Computed values

rev-vdW-DF2 predicts that the reaction HCl* + O* → OH* + Cl* on Si-terminated TaSi2(10-12) (remark: not checked against measurements; the surface itself rearranges) has a reaction energy E_rxn, non-interacting separate adsorbates of -0.73 eV.